When an In atom (bonded to 6 O; 3.44 Å from the defect) at an O vacancy holding one H (charge -1; as H on metal; the missing O was bonded to 1 In and 2 Ga; nearest metals In at 1.5 Å, Ga at 2.1 Å, Ga at 2.1 Å, In at 3.2 Å and Ga at 3.4 Å) in In-Ga-O in the amorphous phase (In:Ga at. ratio 2:1) is calculated with HSE06 on r²SCAN geometries (remark: such values missed their lab check, which had only other elements; a learned potential made the glass; the structure isn't a minimum in HSE06; it may ionize in a larger cell; metals trap two of the electrons, and in HSE06 such forms are almost never as stable as charge +1), the quadrupole coupling C_Q of ¹¹⁵In is 220 MHz.

When an In atom (bonded to 6 O; 3.11 Å from the defect) at interstitial H (charge -1; as H on metal; nearest metals In at 1.8 Å, In at 2.1 Å, Zn at 3.0 Å, In at 3.1 Å and In at 3.4 Å) in amorphous In-Ga-Zn oxide (In:Ga:Zn = 4:1:1) is calculated with HSE06 on r²SCAN geometries (remark: such values missed their lab check, which had only other elements; a learned potential made the glass; usually not the lowest form at this charge), the quadrupole coupling C_Q of ¹¹⁵In is 205 MHz.

When an In atom (with a share of the trapped electrons; neighbours O at 2.08, 2.23, 2.41 and 2.45 Å; nearest metal Ga at 2.70 Å; 1.87 Å from the defect) at an O vacancy (charge 0; the missing O was bonded to 1 In and 2 Ga; nearest metals Ga at 1.5 Å, In at 1.9 Å, Ga at 2.4 Å, In at 3.2 Å and Ga at 3.6 Å) in amorphous In-Ga oxide (In:Ga = 1:2) is calculated with HSE06 on r²SCAN geometries (remark: such values missed their lab check, which had only other elements; a learned potential made the glass), the quadrupole coupling C_Q of ¹¹⁵In is -386 MHz and the field-gradient asymmetry η is 0.37.

We ran LAK on r²SCAN geometries on an In atom (bonded to 6 O; 3.53 Å from the defect) at an O vacancy with one H 2.8 Å away (charge -1; as H on metal; the missing O was bonded to 4 In; the metals nearest to the vacant site are In at 1.7 Å, In at 2.0 Å, In at 2.2 Å, In at 2.4 Å and Ga at 3.4 Å) in non-crystalline In–Ga–Zn oxide with [In]:[Ga]:[Zn] = 3:2:1 (remark: such values missed their lab check, which had only other elements; a learned potential made the glass; it may ionize in a larger cell; metals trap two of the electrons, and in HSE06 such forms are almost never as stable as charge +1; the sign means little, as η is near 1) and found that its quadrupole coupling C_Q of ¹¹⁵In is 154 MHz.

When an In atom (bonded to 6 O at 2.13 to 2.30 Å) in In-Zn-O in the amorphous phase (In:Zn at. ratio 2:1) (pristine, quenched model 5) is calculated with r²SCAN with semicore states (remark: such values missed their lab check, which had only other elements; a learned potential made the glass), the quadrupole coupling C_Q of ¹¹⁵In is -118 MHz.

We ran LAK on r²SCAN geometries on an In atom (bonded to 5 O; 2.74 Å from the defect) at an O vacancy holding two H (charge +2; as one H on metal and a hydroxyl; the missing O was bonded to 2 In and 2 Ga; nearest metals Ga at 1.9 Å, Ga at 2.4 Å, In at 2.5 Å, In at 3.0 Å and In at 3.4 Å) in amorphous In-Ga-Zn oxide (In:Ga:Zn = 2:3:1) (remark: such values missed their lab check, which had only other elements; a learned potential made the glass) and found that its quadrupole coupling C_Q of ¹¹⁵In is 223 MHz.

We ran LAK on r²SCAN geometries on an In atom (with a share of the trapped electrons; neighbours O at 2.15, 2.17, 2.18, 2.22 and 2.38 Å; nearest metal In at 3.16 Å; 1.99 Å from the defect) at an O vacancy holding one H (charge -1; as H on metal; the missing O was bonded to 3 In and 1 Zn; nearest metals In at 2.0 Å, In at 2.0 Å, Zn at 2.3 Å, In at 2.7 Å and Zn at 3.2 Å) in non-crystalline In–Ga–Zn oxide with [In]:[Ga]:[Zn] = 4:2:3 (remark: such values missed their lab check, which had only other elements; a learned potential made the glass; it may ionize in a larger cell; metals trap two of the electrons, and in HSE06 such forms are almost never as stable as charge +1) and found that its quadrupole coupling C_Q of ¹¹⁵In is 168 MHz and its field-gradient asymmetry η is 0.41.

We ran LAK on r²SCAN geometries on an In atom (bonded to 6 O; to 7 O without the defect; 2.58 Å from the defect) at interstitial H (charge +1; as a hydroxyl; nearest metals Ga at 2.5 Å, In at 2.5 Å, In at 2.6 Å, In at 2.6 Å and In at 3.1 Å) in In-Ga-O in the amorphous phase (In:Ga at. ratio 3:1) (remark: such values missed their lab check, which had only other elements; a learned potential made the glass) and found that its quadrupole coupling C_Q of ¹¹⁵In is 172 MHz.

When an In atom (bonded to 6 O; to 5 O without the defect; 2.67 Å from the defect) at interstitial H (charge +1; as a hydroxyl; nearest metals Zn at 2.4 Å, In at 2.5 Å, Zn at 2.7 Å, In at 2.7 Å and Ga at 3.0 Å) in non-crystalline In–Ga–Zn oxide with [In]:[Ga]:[Zn] = 2:1:3 is calculated with LAK on r²SCAN geometries (remark: such values missed their lab check, which had only other elements; a learned potential made the glass; includes a lasting rearrangement of the glass), the quadrupole coupling C_Q of ¹¹⁵In is -263 MHz.

When an In atom (bonded to 5 O; to 6 O without the defect; 1.96 Å from the defect) at an O vacancy with one H 2.9 Å away (charge -1; as H on metal; the missing O was bonded to 3 In; the metals nearest to the vacant site are In at 1.9 Å, In at 1.9 Å, In at 2.0 Å, Zn at 2.9 Å and Ga at 3.5 Å) in amorphous InGaZnO4 quenched at 3 K/ps is calculated with r2SCAN (remark: such values missed their lab check, which had only other elements; a learned potential made the glass; metals trap two of the electrons, and in HSE06 such forms are almost never as stable as charge +1; includes a lasting rearrangement of the glass), the quadrupole coupling C_Q of ¹¹⁵In is -141 MHz and the field-gradient asymmetry η is 0.81.

When an In atom (bonded to 6 O; 3.66 Å from the defect) at an O vacancy with one H 2.9 Å away (charge -1; as H on metal; the missing O was bonded to 2 In, 1 Ga and 1 Zn; the metals nearest to the vacant site are Ga at 1.4 Å, In at 2.0 Å, In at 2.2 Å, Zn at 2.4 Å and Ga at 3.2 Å) in non-crystalline In–Ga–Zn oxide with [In]:[Ga]:[Zn] = 3:1:1 is calculated with LAK on r²SCAN geometries (remark: such values missed their lab check, which had only other elements; a learned potential made the glass; the structure isn't a minimum in HSE06; it may ionize in a larger cell; metals trap two of the electrons, and in HSE06 such forms are almost never as stable as charge +1), the quadrupole coupling C_Q of ¹¹⁵In is 255 MHz.

When an In atom (neighbours O at 2.11, 2.11, 2.17 and 2.22 Å; H at 1.77 Å; nearest metal Zn at 3.18 Å; 1.77 Å from the defect) at an O vacancy holding one H (charge -1; as H on metal; the missing O was bonded to 3 In; nearest metals In at 1.9 Å, In at 2.0 Å, In at 3.4 Å, In at 3.5 Å and Zn at 3.5 Å) in In-Zn-O in the amorphous phase (In:Zn at. ratio 5:1) is calculated with LAK on r²SCAN geometries (remark: such values missed their lab check, which had only other elements; a learned potential made the glass; it may ionize in a larger cell; metals trap two of the electrons, and in HSE06 such forms are almost never as stable as charge +1), the quadrupole coupling C_Q of ¹¹⁵In is -167 MHz and the field-gradient asymmetry η is 0.64.

We ran LAK on r²SCAN geometries on an In atom (neighbours O at 2.07, 2.17, 2.40, 2.42 and 2.55 Å; H at 1.73 Å; nearest metal Zn at 3.21 Å; 1.73 Å from the defect) at an O vacancy holding two H (charge 0; as two H on metals; the missing O was bonded to 2 In and 2 Zn; nearest metals Zn at 1.8 Å, In at 2.2 Å, In at 2.4 Å, Zn at 2.6 Å and Ga at 3.3 Å) in amorphous In-Ga-Zn oxide (In:Ga:Zn = 1:1:2) (remark: such values missed their lab check, which had only other elements; a learned potential made the glass) and found that its quadrupole coupling C_Q of ¹¹⁵In is -503 MHz and its field-gradient asymmetry η is 0.46.

We ran r2SCAN on an In atom (bonded to 6 O; 3.12 Å from the defect) at interstitial H (charge -1; as H on metal; nearest metals In at 1.9 Å, In at 2.7 Å, In at 2.9 Å, In at 3.1 Å and In at 3.2 Å) in amorphous form of In2O3 (remark: such values missed their lab check, which had only other elements; a learned potential made the glass; usually not the lowest form at this charge) and found that its quadrupole coupling C_Q of ¹¹⁵In is -244 MHz and its field-gradient asymmetry η is 0.61.

We ran LAK on r²SCAN geometries on an In atom (bonded to 6 O at 2.09 to 2.36 Å) in In-Zn-O in the amorphous phase (In:Zn at. ratio 1:2) (pristine, quenched model 5) (remark: such values missed their lab check, which had only other elements; a learned potential made the glass; the sign means little, as η is near 1) and found that its quadrupole coupling C_Q of ¹¹⁵In is 232 MHz.

We ran LAK on r²SCAN geometries on an In atom (bonded to 6 O; 3.20 Å from the defect) at interstitial H (charge +1; as a hydroxyl; nearest metals Zn at 2.4 Å, Zn at 2.5 Å, Zn at 2.7 Å, Zn at 2.8 Å and Ga at 3.1 Å) in non-crystalline In–Ga–Zn oxide with [In]:[Ga]:[Zn] = 3:1:2 (remark: such values missed their lab check, which had only other elements; a learned potential made the glass) and found that its quadrupole coupling C_Q of ¹¹⁵In is -66 MHz.